DFT results

L12 TiAl3 in Pm-3m, cubic, (001)-plane biaxial strain: +1% / r²SCAN / electronic density of states near the Fermi level (within about 0.2 eV): 0.560 states/eV per atom / average Fermi velocity: 5.347 10⁵ m/s / ΔE vs. the undeformed cell: 2.307 meV/atom / mean in-plane stress (negative in compression): 2.295 GPa
ScInS3 in P21/m, monoclinic / rev-vdW-DF2 / volume: 24 Å³/atom